Simulation summary

HSE06 predicts that K2CoTiS4 [Fddd] has a calculated minimum vertical gap between the valence and conduction bands of 2.73 eV.
HSE06 predicts that Na5CrCl8 [Cmmm] has a calculated minimum vertical gap between the valence and conduction bands of 4.37 eV.
HSE06 gives AgPtInO4 [Imma] a calculated minimum vertical gap between the valence and conduction bands of 2.31 eV, a calculated E_g^SOC of 2.07 eV and a calculated direct gap E_g,dir with spin-orbit coupling included of 2.37 eV.
r2SCAN+rVV10 gives Cs3Ca2PuCl9 [P-3m1] a calculated minimum vertical gap between the valence and conduction bands of 0.60 eV and a calculated E_g^SOC of 0.28 eV.